Calculated properties

According to RPBE//rev-vdW-DF2, the carbon-depositing step CHC* → CH* + C* on the (321) face of molybdenum (remark: not checked against measurements) has a reaction energy E_rxn, non-interacting separate adsorbates of 0.32 eV. According to RPBE//rev-vdW-DF2, CH₃C(CH₂)C(CH₃)CH₂O* + O* → CH₃C(CH₂)C(CH₃)CHO* + OH* on Ru(101̄5) (remark: not checked against measurements) has a reaction energy E_rxn, non-interacting separate adsorbates of -0.36 eV.